Computed values

Calculations on La2Mg2Al15 [R-3m] with r2SCAN yield a ħω_p of 4.91 eV, a root-mean-square Fermi velocity of 6.29 ×10⁵ m/s, a product of electrical resistivity ρ and carrier mean free path λ of 13.7 ×10⁻¹⁶ Ω m², an ω_p,min of 4.42 eV, a largest intraband plasma frequency of 5.78 eV and a resistivity × MFP along the best axis of 10.2 ×10⁻¹⁶ Ω m².